TaPd$_{2}$Au$_{6}$ (C2/m) by MACE-MPA-0 (machine-learned potential) → mean atomic volume 17 Å^3/atom
Ca$_{2}$AgBiS$_{4}$ (P2/m) by GGA-PBEsol → mean atomic volume 22 Å^3/atom